Computed values

## UFeGa₅ (space group P4/mmm, #123)
PBEsol+SOC results
N(E) within ~0.2 eV of E_F: 0.947 states/eV per atom
highest spin moment of any atom: 0.759 μ_B
magnitude of the largest atomic orbital magnetic moment: 0.780 μ_B

## CIN (space group R3m, #160)
rVV10 results
computed E_gap: 4.0 eV